1. alpha-cristobalite SiO2 (101) surface carrying 4.9 × 10¹⁴ single silanols/cm², band of the antisymmetric deformation of CH3 bonded to C (2 modes per cell) at the reacting site after the step O-H* + Ru(EtCp)(dmpd) → O-Ru(EtCp)* + Hdmpd (dmpd = 2,4-dimethylpentadienyl), simulation cell of 1.6 nm²: r²SCAN+rVV10 (remark: the product may have lower forms) contribution of the assigned motion to the band 75 %